Calculated properties

formula  system  theory  remark  result
reaction Ru(CH2CHCHCH2)(PhEt)* → Ru(CH2CHCHCH)(PhEt)* + H* on Ru(10-15)  PhEt: ethylbenzene  harmonic transition-state theory on r2SCAN+rVV10//rev-vdW-DF2  the same calculation in rev-vdW-DF2 missed its lab check on barriers  log10 k$_{f}$(200 °C) in s⁻¹ 5.9; log10 k$_{f}$(300 °C) in s⁻¹ 7.1; log10 k$_{f}$(400 °C) in s⁻¹ 7.9; log10 of the reverse rate coefficient in s⁻¹ per surface site at 300 °C, for unit coverages of the reacting species -9.1; log10 of the reactive sticking coefficient at 300 °C 0.0
the reaction SiH2CH3* → SiHCH3* + H* on Mo(110)  -  harmonic transition-state theory on r2SCAN+rVV10//rev-vdW-DF2  the same calculation in rev-vdW-DF2 missed its lab check on barriers  log10 k$_{f}$(200 °C) in s⁻¹ 13.0; log10 k$_{f}$(300 °C) in s⁻¹ 13.1; log10 k$_{f}$(400 °C) in s⁻¹ 13.1; log10 of the reverse rate coefficient in s⁻¹ per surface site at 300 °C, for unit coverages of the reacting species 9.0